* AgMnSnSe4 (No. 74), neutral missing Se atom (VSe) (next to 1 Ag, 1 Mn and 2 Sn), 28-atom cell: PBEsol density of states within about 0.4 eV of the Fermi energy 0.412 states/eV per atom, spin polarization P close to the Fermi level 2.83 %, total magnetic moment per cell 11.63 μB, largest atomic spin magnetic moment 3.580 μB